crystal; system; functional; remark; piezoelectric charge coefficient (d31) [pm/V]; piezoelectric charge coefficient (d32) [pm/V]; piezoelectric charge coefficient (d15) [pm/V]; piezoelectric charge coefficient (d24) [pm/V]
polar orthorhombic (Pca21) HfO2 with Al on 9.38% of the cation sites and V on 9.38% of the cation sites; stress-free, one quasi-random Hf26Al3V3O64 cell, single domain, axis 1 the long one and 3 along the polarization as counted from fluorite; DFT-PBEsol; not checked against measurements; -11.2; -3.0; -34.9; 7.5
polar Pca2₁ ZrO₂ with cation-site V and anion-site N fractions of 6.25% and 3.12% respectively; no applied stress, random alloy modelled by one Zr₃₀V₂O₆₂N₂ SQS, single-domain, axis convention: 1 the longest axis, 3 parallel to P on the fluorite-referenced branch; DFT-PBEsol; not checked against measurements; -5.8; -3.4; -6.4; 10.2